With HSE06, we obtain for Cu2GeTeS2 in Cc a theoretical band gap of 1.22 eV. With r²SCAN, we obtain for euclase (BeAlSiO5H) a theoretical band gap of 6.35 eV. Calculations on Mn2SrAs2 in I4/mmm with r2SCANh yield a theoretical band gap of 1.16 eV. With r²SCAN, we obtain for SnV2O7 in Pa-3 a theoretical band gap of 3.17 eV. Calculations on Ruddlesden–Popper Zr2Ba3O7 with HSE06 yield a theoretical band gap of 4.69 eV. With HSE06, we obtain for SnCdGeAsP in P1 (remark: without spin-orbit coupling) a theoretical band gap of 0.06 eV. Calculations on Mg2ZnP2 in Ibca with r²SCAN yield a theoretical band gap of 1.60 eV. With HSE06, we obtain for Al2S3 in Imm2 a theoretical band gap of 2.95 eV. Experiment gives Al2S3 (α, P61) a band gap of 4.1 eV (300 K).